- titanium chromium nitride Ti4CrN4 (space group I4/m, No. 87), +1.2% biaxial strain in the (001) plane: HISS (remark: doubtful) mean atomic volume 10.4 Å³/atom